DFT results

[r2SCAN + SOC] tetragonal ordered CaSe0.5S0.5 (space group P4/nmm), p-type transport: Seebeck coefficient S at T = 900 K and doping concentration 1e+18 cm⁻³ = 640 uV/K, Seebeck coefficient S at T = 900 K and doping concentration 1e+19 cm⁻³ = 442 uV/K, Seebeck coefficient S at T = 900 K and doping concentration 1e+20 cm⁻³ = 252 uV/K, Seebeck coefficient S at T = 900 K and doping concentration 1e+21 cm⁻³ = 102 uV/K